r²SCAN on HSE06 geometries predicts that interstitial B ($\mathrm{B_{i}}$) in monoclinic HfO$_{2}$ (P2$_{1}$/c) (charge 0, spin 1/2, about C1 symmetry, nucleus: Hf with 7 O at 2.04 to 2.23 Å, 2.97 Å from the atom with the most spin) (remark: hardly checked against measurements for such a metal; this charge is never the stable one; the orbital term is left out, and may be large; the isotropic part lacks core polarization) has an isotropic ¹⁷⁷Hf hyperfine coupling a of 24.6 MHz and an axial ¹⁷⁷Hf hyperfine coupling b (A∥ = a + 2b) of 1.19 MHz.